DFT results

Within r2SCAN+rVV10, RbTiBr$_5$ (space group #44) is found to have an energy above hull (E$_{hull}$) of 120 meV atom⁻¹, an E$_{coh}$ of 3.34 eV per atom and a theoretical density of 3.10 g/cm³. Within r²SCAN, Ir$_2$S$_3$ (space group #167) is found to have a minimum iridium–sulfur bond distance d$_{min}$ of 2.35 Å. Within r2SCAN+U, ZnVF6 (space group C2/m) is found to have a 300 K effective density of valence-band states N$_V$ of 2.1e+21 cm^-3, a valence-band separation E$_{v1}$ − E$_{v2}$ within the VBM spin channel of 1.87 eV and an energy distance to the opposite-spin VBM of 1.93 eV. AgTcO$_4$Br (space group #12) was studied in r²SCAN, where its hole effective mass at 14 degrees from the direction perpendicular to the ab plane equals 1.2 m_0, its effective mass of holes in the b direction equals 2.6 m_0 and its m* of holes at 14° from the a-axis equals 10 m_0. Within r²SCAN, CoGeSe (space group #4) is found to have a C44 of 87.1 GPa, a C55 of 76.1 GPa, a C66 of 104 GPa, a C15 of 11.9 GPa, a C25 of -12.7 GPa and a C35 of -30.6 GPa. Within r2SCAN+rVV10, Ra$_2$P$_2$S$_6$ (space group #14) is found to have a minimum phosphorus–sulfur bond distance d$_{min}$ of 2.02 Å and a minimum radium–sulfur bond distance d$_{min}$ of 3.34 Å. Mg$_2$Ir$_3$Sn$_2$ (space group #166) was studied in r²SCAN, where its D(E$_F$) with spin-orbit interaction equals 0.50 per eV per atom. Fe$_{14}$RhIr (space group #123) was studied in r²SCAN, where its ΔH$_f$ equals -0.09 eV per atom.